Calculated properties

Task: estimate the r2SCAN on r2SCAN+rVV10 geometries result for a surface Hf atom (bonded to 6 O, and to N of the adsorbate; 1.8 Å below the adsorbate-free surface's top heavy atom) beside the adsorbed product of the step O-Sn(NMe2)3* + H2O → O-Sn(NMe2)2(OH)* + HNMe2 (earlier: Sn(NMe2)4 binds at O-H and loses NMe2 as HNMe2) on OH-terminated m-HfO<sub>2</sub>(-111) (terminal OH: 2.3 nm⁻², bridging OH: 2.3 nm⁻²) (at a coverage of 0.76/nm²) (remark: the product may have lower forms).
Answer: Bader charge of Hf (ground state) 2.65 e and Bader charge of Hf (with the core hole, counting its charge) 2.76 e